DFT results

HSE06@PBE predicts that ordered ZnSe0.5Te0.5 (P3m1, No. 156) (under 8 GPa) has a calculated VBM–CBM gap of 1.60 eV. Experimentally, ZnSe0.5Te0.5 (alloy, F-43m) at ambient pressure has a band gap of 2.3 eV.
PBE predicts that monoclinic Cr3Se4 has an average DOS within approximately ±0.2 eV of the Fermi level of 0.329 states/eV per atom, a spin polarization near the Fermi level of 78.37 % and a maximum local spin moment of 3.374 Bohr magnetons. When it is measured, the ordered moment is 4 μB (for Cr, 4.2 K, Cr I site).
PET-MAD-S 1.6 (machine-learned potential) gives the ruthenium palladium nickel germanide RuPd2NiGe2 (P-4m2, No. 115) (+1% biaxial strain parallel to (001)) a strain energy of 1.984 meV per atom and a half-trace of the in-plane stress tensor (compression negative) of 2.163 GPa.
PBE predicts that the sodium osmium oxide Na2OsO4 (P-62m, No. 189) (-3.6% biaxial strain parallel to (0001)) has a strain energy of 13.70 meV per atom and a half-trace of the in-plane stress tensor (compression negative) of -4.908 GPa.
PBE gives ordered Sc0.875In0.125N (R-3m, No. 166) (shear strain of +1.12% between the [0001] and [1-100] directions) a calculated VBM–CBM gap of 0.22 eV.
LDA predicts that theta-CuGa2 (P4/mmm) (+4.5% biaxial strain in the (001) plane, other dimensions held) has an average DOS within approximately ±0.2 eV of the Fermi level of 0.311 states/eV per atom, a mean carrier speed at the Fermi energy of 10.47 10⁵ m/s and a half-trace of the in-plane stress tensor (compression negative) of 7.257 GPa.
PBE gives the hafnium tantalum carbide HfTaC2 (R-3m, No. 166) a formation energy from the elements of -0.86 eV atom⁻¹.
PBE gives ordered InGa0.5Al0.5O3 (P-6m2, No. 187) a lowest optical-branch frequency at the BZ center (negative for an imaginary mode) of 85.35 1/cm.
PBE+U gives the potassium lanthanum vanadium oxide K2LaV2O7 (P21/m, No. 11) a magnetization M of 0.08 μB/atom.
HSE06@PBE predicts that Pb2P2S7 (C2, No. 5) (+1% [001] uniaxial strain, lateral dimensions fixed) has a calculated minimum direct band gap of 2.780 eV.
PBE+D3(BJ) gives CuAu-I ordered InGaAs2 (P-4m2) (-1.5% uniaxial strain along [110]) (remark: without LO-TO splitting) an ω_max(Γ) of 246 1/cm.
PBE gives the scandium indium aluminum nitride ScInAlN3 (I4mm, No. 107) a formation energy from the elements of -0.78 eV atom⁻¹.